[DFT-r2SCAN] TbInSiO₅ (space group P2₁/c): formation energy from the elements = -2.97 eV atom⁻¹
[r2SCAN+U] AgCuMn₂Cr₂O₈ (space group Imm2): formation energy from the elements = -1.72 eV atom⁻¹
[r2SCAN+rVV10] Ni₂TeS₂ (space group P1̄): formation energy from the elements = -0.36 eV atom⁻¹
[r2SCAN+U] YMo₁₆O₄₄ (space group P1): formation energy from the elements = -2.04 eV atom⁻¹